Computed values

We ran r2SCAN+U on triclinic KNi(SeO₄)₂ (P1̄, No. 2) and found that its shear modulus is 23.0 GPa, its Young's modulus is 56.3 GPa, its Poisson ratio is 0.22, its density is 3.73 g/cm³, its hydrostatic bulk modulus is 26.6 GPa and its universal anisotropy index is 1.6.
When rhombohedral CaMgAg₄In₂ (R3̄m, No. 166) is calculated with r2SCAN, the shear modulus is 16.3 GPa, the Young's modulus is 45.0 GPa, the Poisson ratio is 0.38, the density is 7.44 g/cm³, the hydrostatic bulk modulus is 60.0 GPa and the universal anisotropy index is 7.2.